Computed values

Formula, Space group, Case, Functional, Result, expt.
VRe₅B₂, "Amm2, No. 38", -, DFT-r2SCAN, volume 12.1 Å³ per atom, -
Th(SeO₃)(SeO₄), "P2₁/c, No. 14", no spin, DFT-r2SCAN, density 5.44 g/cm³; cohesive energy 4.88 eV/atom, -
MgGeF₆, "R3̄, No. 148", -, DFT-HSE06, computed band gap 8.73 eV, -
V₁₂S₇, "P6̄, No. 174", -, DFT-PBE, volume 12.5 Å³ per atom, -
CsSrF₃, "R3̄c, No. 167", -, DFT-HSE06, computed band gap 8.49 eV, -
Ag₄MgSnTe₄, "Cm, No. 8", -, HSEsol, net moment 0.00 μB per atom, -
infinite-layer BaFeO₂, -, -, r2SCAN+U, net moment 0.00 μB per atom, -
DyI₃, "C2/m, No. 12", -, rev-vdW-DF2, volume 42.1 Å³ per atom, -
VMoCl₆, "P6̄2m, No. 189", -, r2SCAN+U+rVV10, density 3.02 g/cm³; energy above competing phases 45 meV/atom, -
Gd₄Zr₃O₁₂, "P1̄, No. 2", -, DFT-r2SCAN, energy of formation -3.77 eV per atom, -
Na₂Zn₂O₃, "P2₁/c, No. 14", -, DFT-r2SCAN, density 4.20 g/cm³; energy above competing phases 6 meV/atom; cohesive energy 3.52 eV/atom, -
gamma'-MoC, P63/mmc, -, DFT-r2SCAN, density 8.57 g/cm³; energy above competing phases 231 meV/atom; cohesive energy 6.55 eV/atom; states at Fermi level 0.67 per eV per atom, MoC (phase not stated): density 9.15 g/cm³ (calculated from X-ray cell)